According to r2SCAN+D4, CsBaN3O6 in R3 has a calculated bandgap energy of 2.7 eV.
In the lab, unstrained NbN (δ, cubic, Fm-3m) shows a band gap of 0 eV (a metal, no gap). According to HSE06 hybrid DFT, niobium(III) nitride in I41md (under biaxial strain of -2.4% in the (001) plane) has a calculated bandgap energy of 0.7 eV.
According to r2SCAN meta-GGA, HfTaNiSi3 in Amm2 has a density ρ of 9.144 g/cc, a mean NN distance of 2.515 Å, a unit cell dimension a of 3.625 Å, a length of lattice vector b of 3.720 Å, a unit-cell parameter c of 13.53 Å and a ⟨d⟩ from the Ta site to its 10 NNs of 2.650 Å.
According to optB88-vdW, fluorite-type nickel disilicide (under +6.75% shear between [110] and [001]) has a min. optical phonon freq. at Γ (imag. as negative) of 256.9 cm-1.
At the DFT (PBEsol) level, MgCd3S2Se2 in R3m shows a bulk modulus B of 55 GPa.
According to r2SCAN meta-GGA, BaCaBiF in P4/nmm has a volume per atom of 31 Å³ per atom.
At the r2SCAN meta-GGA level, Mo2CSi in Pmn21 shows a volume per atom of 13 Å³ per atom.
At the DFT (PBEsol) level, Gd3GaO6 in R3 shows an isotropic shear modulus μ (Hill approximation) of 54.18 GPa, an E_Hill of 144.3 GPa, a highest phonon frequency at q = 0 for the cell used in the calculation of 601.2 cm-1, a largest local spin magnetic moment μ_spin of 6.859 μ_B, a ΔH_mix relative to Ga2O3 (R-3c) and Gd2O3 (R-3c) of 59.47 meV atom⁻¹ and a Poisson's ratio (Voigt–Reuss–Hill average) of 0.331.
According to HSE06 hybrid DFT, BaGa2Se2Te2 in Cccm has a polycrystalline transverse sound velocity of 1.696 km s⁻¹ and a θD from the mean sound velocity of 174.8 K.
According to DFT (PBEsol), half-Heusler TiRhBi has a conduction-band effective mass of 0.66 m_0.
According to DFT (PBEsol), TiTaMg2 in P4/mmm has a ΔEf of 0.3 eV per atom.
At the MACE-MPA-0 (machine-learned potential) level, Ag2Au3Sn in P1 shows a bulk modulus B of 88 GPa.
According to r2SCAN meta-GGA, LiHgI3 in C2/m has a ΔEf of -0.9 eV per atom.
At the DD-RSH-CAM level, InAl3P2As2 in P-4m2 (+2% uniaxial strain along [110], other dimensions held) shows a calculated minimum direct energy gap of 2.017 eV.
According to r2SCAN meta-GGA, Mg2PbSiP4 in I-4 (on the lattice of Mg2PbSiAs4) has a mean NN distance of 2.447 Å and a ⟨d⟩ from the P site to its 4 NNs of 2.582 Å.
According to DFT (PBEsol), Ba2MgAu in P3m1 has a bulk modulus B of 14 GPa.